r2SCAN (on a learned potential's structures, which DFT didn't relax again where its forces were small, with any size correction from that potential's own relaxations) gives TaCo$_3$B$_2$ (space group R$\bar{3}$m, No. 166) (ion: Co, by: vacancy, directions: 1) a migration barrier for Co by vacancies along the easiest path of 1.96 eV.